rhombohedral CdGaSbTe in R3m, rhombohedral / r²SCAN+rVV10 / flatness of the equilibrium shape: 1 / mean surface energy of the equilibrium shape: 0.48 J/m²
orthorhombic Li3GaSiO5 in Pna21, orthorhombic / r2SCAN / flatness of the equilibrium shape: 1.06 / mean surface energy of the equilibrium shape: 1.227 J/m²
orthorhombic Bi2GeO5 in Cmc21, orthorhombic / r2SCAN / flatness of the equilibrium shape: 1 / mean surface energy of the equilibrium shape: 0.777 J/m²
orthorhombic CdBeTe2 in Pna21, orthorhombic / r²SCAN+rVV10 / flatness of the equilibrium shape: 1.02 / mean surface energy of the equilibrium shape: 0.464 J/m² / formation energy of a 5 nm particle: -0.366 eV per atom
monoclinic HgGa4As4S in Cm, monoclinic, face: (5 1 0) / r²SCAN+rVV10 / flatness of the equilibrium shape: 1.08
wurtzite GaN / r2SCAN / flatness of the equilibrium shape: 1 / share of the equilibrium shape on its main form of face: 38 % / mean surface energy of the equilibrium shape: 2.135 J/m² / formation energy of a 5 nm particle: -0.458 eV per atom
triclinic Bi25GaO39 in P1, triclinic / r2SCAN / flatness of the equilibrium shape: 1.1 / share of the equilibrium shape on its main form of face: 18 % / sphericity of the equilibrium shape: 0.937
monoclinic Sr2Al2SiO7 in P21, monoclinic / r²SCAN+rVV10 / flatness of the equilibrium shape: 1.15 / share of the equilibrium shape on its main form of face: 14 % / mean surface energy of the equilibrium shape: 1.53 J/m²
orthorhombic ordered In0.5Ga0.5N in Pmc21, orthorhombic / r2SCAN / flatness of the equilibrium shape: 1.12 / mean surface energy of the equilibrium shape: 1.741 J/m² / formation energy of a 5 nm particle: -0.153 eV per atom